1. AgInSn (Amm2, no. 38), (010) facet, film thickness 5.2 Å: PBE (remark: doubtful: it includes the strain energy of another functional's geometry) surface formation energy 0.49 J/m^2
2. orthorhombic perovskite SrZrO3 (Pnma, no. 62), (001) facet, film thickness 8.6 Å: PET-MAD-S 1.6 (machine-learned potential) surface formation energy 1.36 J/m^2
3. ZrGeO4 (I-4m2), (100) surface, 7.7 Å film: r2SCAN+rVV10 (remark: doubtful: it includes the strain energy of another functional's geometry) surface formation energy 1.09 J/m^2
4. TiPtSi2 (Pmn21), (010) surface, 5.5 Å film: PBEsol surface formation energy 1.84 J/m^2
5. InCl (Cmcm, no. 63), (001) facet, film thickness 13.4 Å: PET-MAD-S 1.6 (machine-learned potential) surface formation energy 0.16 J/m^2
6. ZnSiN2 (R3m, no. 160), (11-20) facet, film thickness 9.3 Å: PBE+D3(BJ) (remark: doubtful: it includes the strain energy of another functional's geometry) surface formation energy 1.38 J/m^2
7. In (I4/mmm), (100) surface, 3.8 Å film: r2SCAN surface formation energy 0.50 J/m^2; vs measured: In (I4/mmm): mean surface energy = 0.63 J/m² (generally measured just below melting point)
8. wurtzite ZnTe (P63mc), (10-10) surface, 11.1 Å film: PBEsol surface formation energy 0.29 J/m^2; vs measured: ZnTe (F-43m): surface energy = 0.56 J/m² ((110) face, fracture energy, fracture experiments)